1. amorphous form of InGaZnO4, Zn atom (bonded to 4 O; 3.76 Å from the defect) at an O vacancy (charge 0; the missing O was bonded to 2 Ga and 1 Zn; nearest metals Ga at 1.3 Å, Zn at 1.9 Å, Ga at 2.5 Å, Ga at 3.1 Å and Zn at 3.4 Å): r2SCAN (remark: such values missed their lab check; a learned potential made the glass; the sign means little, as η is near 1) nuclear quadrupole coupling constant C_Q of ⁶⁷Zn 23.6 MHz, quadrupolar asymmetry parameter ηQ 0.98
2. amorphous In-Ga-Zn oxide (In:Ga:Zn = 1:3:2), Zn atom (bonded to 4 O; 2.61 Å from the defect) at interstitial H (charge +1; as a hydroxyl; nearest metals Ga at 2.5 Å, Zn at 2.6 Å, Zn at 2.6 Å, Zn at 2.7 Å and Zn at 2.7 Å): HSE06 on r2SCAN geometries (remark: such values missed their lab check; a learned potential made the glass) nuclear quadrupole coupling constant C_Q of ⁶⁷Zn -12.2 MHz
3. non-crystalline In–Ga–Zn oxide with [In]:[Ga]:[Zn] = 4:2:3, Zn atom (bonded to 4 O; 2.55 Å from the defect) at an O vacancy holding two H (charge 0; as two H on metals; the missing O was bonded to 3 In and 1 Zn; nearest metals Zn at 2.1 Å, In at 2.2 Å, In at 2.3 Å, In at 2.5 Å and Zn at 3.1 Å): r2SCAN (remark: such values missed their lab check; a learned potential made the glass) nuclear quadrupole coupling constant C_Q of ⁶⁷Zn 13.7 MHz, quadrupolar asymmetry parameter ηQ 0.58
4. amorphous ternary oxide containing indium and zinc in a mole ratio of 1 to 5, Zn atom (bonded to 4 O; 2.20 Å from the defect) at an O vacancy holding one H (charge +1; as H on metal; the missing O was bonded to 1 In and 4 Zn; nearest metals Zn at 1.8 Å, Zn at 2.2 Å, In at 2.2 Å, Zn at 2.6 Å and Zn at 2.7 Å): r2SCAN (remark: such values missed their lab check; a learned potential made the glass) nuclear quadrupole coupling constant C_Q of ⁶⁷Zn 18.8 MHz, quadrupolar asymmetry parameter ηQ 0.37
5. non-crystalline In–Ga–Zn oxide with [In]:[Ga]:[Zn] = 1:1:4, Zn atom (bonded to 4 O at 1.91 to 2.01 Å), quenched sample no. 2, free of defects: r2SCAN with semicore states (remark: such values missed their lab check; a learned potential made the glass) nuclear quadrupole coupling constant C_Q of ⁶⁷Zn 17.4 MHz
6. amorphous ternary oxide containing indium and zinc in a mole ratio of 1 to 3, Zn atom (bonded to 5 O; to 4 O without the defect; 3.98 Å from the defect) at an O vacancy (charge +2; the missing O was bonded to 1 In and 3 Zn; nearest metals In at 2.1 Å, Zn at 2.3 Å, Zn at 2.7 Å, Zn at 3.1 Å and Zn at 3.2 Å): HSE06 on r2SCAN geometries (remark: such values missed their lab check; a learned potential made the glass) nuclear quadrupole coupling constant C_Q of ⁶⁷Zn -25.6 MHz
7. non-crystalline In–Ga–Zn oxide with [In]:[Ga]:[Zn] = 2:1:1, Zn atom (bonded to 4 O; 2.72 Å from the defect) at an O vacancy (charge +2; the missing O was bonded to 3 In; nearest metals In at 2.2 Å, In at 2.5 Å, Ga at 2.7 Å, Zn at 2.7 Å and Zn at 2.8 Å): HSE06 on r2SCAN geometries (remark: such values missed their lab check; a learned potential made the glass; includes a lasting rearrangement of the glass) nuclear quadrupole coupling constant C_Q of ⁶⁷Zn 28.3 MHz
8. amorphous ternary oxide containing gallium and zinc in a mole ratio of 1 to 5, Zn atom (bonded to 5 O; 2.52 Å from the defect) at interstitial H (charge +1; as a hydroxyl; nearest metals Zn at 2.3 Å, Zn at 2.4 Å, Zn at 2.5 Å, Zn at 2.7 Å and Zn at 2.7 Å): r2SCAN (remark: such values missed their lab check; a learned potential made the glass; includes a lasting rearrangement of the glass; the sign means little, as η is near 1) nuclear quadrupole coupling constant C_Q of ⁶⁷Zn 7.6 MHz, quadrupolar asymmetry parameter ηQ 0.91
9. amorphous In-Zn oxide (In:Zn = 1:1), Zn atom (bonded to 4 O; 2.52 Å from the defect) at interstitial H (charge -1; as a hydroxyl; nearest metals Zn at 2.5 Å, In at 2.6 Å, In at 2.7 Å, Zn at 2.8 Å and In at 2.8 Å): HSE06 on r2SCAN geometries (remark: such values missed their lab check; a learned potential made the glass; it may ionize in a larger cell; metals trap two of the electrons, and in HSE06 such forms are almost never as stable as charge +1; includes a lasting rearrangement of the glass) nuclear quadrupole coupling constant C_Q of ⁶⁷Zn -23.0 MHz
10. amorphous In-Ga-Zn oxide (In:Ga:Zn = 2:2:1), Zn atom (bonded to 5 O at 1.98 to 2.18 Å), defect-free, quenched sample 8: LAK on r2SCAN geometries (remark: such values missed their lab check; a learned potential made the glass) nuclear quadrupole coupling constant C_Q of ⁶⁷Zn -22.4 MHz
11. non-crystalline In–Ga–Zn oxide with [In]:[Ga]:[Zn] = 3:1:2, Zn atom (bonded to 4 O at 1.89 to 2.06 Å), quenched sample no. 6, free of defects: r2SCAN with semicore states (remark: such values missed their lab check; a learned potential made the glass; the sign means little, as η is near 1) nuclear quadrupole coupling constant C_Q of ⁶⁷Zn 20.1 MHz
12. amorphous ternary oxide containing gallium and zinc in a mole ratio of 1 to 1, Zn atom (bonded to 4 O; 3.12 Å from the defect) at an O vacancy holding two H (charge 0; as two H on metals; the missing O was bonded to 2 Ga and 1 Zn; nearest metals Ga at 1.8 Å, Zn at 1.9 Å, Ga at 2.2 Å, Zn at 3.2 Å and Ga at 3.2 Å): r2SCAN (remark: such values missed their lab check; a learned potential made the glass; the sign means little, as η is near 1) nuclear quadrupole coupling constant C_Q of ⁶⁷Zn 22.1 MHz, quadrupolar asymmetry parameter ηQ 0.99
13. amorphous ternary oxide containing indium and zinc in a mole ratio of 1 to 2, Zn atom (bonded to 4 O; 3.35 Å from the defect) at an O vacancy (charge +2; the missing O was bonded to 1 In and 3 Zn; nearest metals In at 2.3 Å, Zn at 2.4 Å, Zn at 2.5 Å, Zn at 2.7 Å and Zn at 3.3 Å): LAK on r2SCAN geometries (remark: such values missed their lab check; a learned potential made the glass) nuclear quadrupole coupling constant C_Q of ⁶⁷Zn -17.0 MHz
14. non-crystalline In–Ga–Zn oxide with [In]:[Ga]:[Zn] = 1:3:6, Zn atom (bonded to 5 O at 1.98 to 2.35 Å), quenched sample no. 3, free of defects: r2SCAN (remark: such values missed their lab check; a learned potential made the glass) nuclear quadrupole coupling constant C_Q of ⁶⁷Zn 29.3 MHz, quadrupolar asymmetry parameter ηQ 0.60
15. non-crystalline In–Ga–Zn oxide with [In]:[Ga]:[Zn] = 2:1:2, Zn atom (bonded to 5 O; 3.92 Å from the defect) at an O vacancy holding two H (charge +2; as one H on metal and a hydroxyl; the missing O was bonded to 2 In and 2 Zn; nearest metals In at 2.2 Å, In at 2.6 Å, Zn at 2.7 Å, Zn at 3.0 Å and In at 3.8 Å): r2SCAN (remark: such values missed their lab check; a learned potential made the glass; the structure isn't a minimum in HSE06) nuclear quadrupole coupling constant C_Q of ⁶⁷Zn 24.6 MHz, quadrupolar asymmetry parameter ηQ 0.51